A lutetium atom occupying an yttrium lattice site in CaYIr4 intermetallic [F-43m, No. 216] (1 of 4 replaced) was studied in r2SCAN meta-GGA, where its density of states within about 0.4 eV of the Fermi level equals 0.735 states/eV per atom. A neutral indium monovacancy in Mg3Ni2In2 intermetallic [R-3m, No. 166] (simulation box of 28 atoms) was studied in HSE06 hybrid DFT, where its density of states within about 0.4 eV of the Fermi level equals 0.298 states/eV per atom. Within DFT (PBEsol), Ga substituting for Pt (next to 8 Cu and 4 Mo) in Mo3Pt2Cu3 [P-4m2] (1 in 8) is found to have a density of states within about 0.4 eV of the Fermi level of 0.641 states/eV per atom. Within DFT (PBEsol), Nb7AlB6 [C2] (middle pair) is found to have a density of states within about 0.4 eV of the Fermi level of 0.261 states/eV per atom and an interaction energy of the pair (negative for attraction) of -0.620 eV.